First-principles data

Compound	System	Method	Shortest Ti-N bond distance [Å]	Ti-N bond length (max) [Å]	Ti–N bond length to the adsorbate [Å]
clean TiN(100)	surface Ti atom (bonded to 5 N, and to N of the adsorbate; level with the adsorbate-free surface's top heavy atom; one of 3 alike) beside intact adsorbed ZrCp(NMe2)3, coverage 0.86 × 10¹⁴ cm⁻²	r2SCAN+rVV10	2.11	2.15	2.26